| Formula | Case | Method | Atomic spin population (Voronoi partitioning) [electrons] |
|---|---|---|---|
| beta-SiC | P–vacancy complex (P_{Si}–Va_{C}), 3C polytype, charge +2, spin 1/2, about C3v symmetry, nucleus: Si with 4 C at 1.88 to 1.91 Å, 6.27 Å from the atom with the most spin, mean of 3 alike | r2SCAN on HSE06 geometries | 0.005 |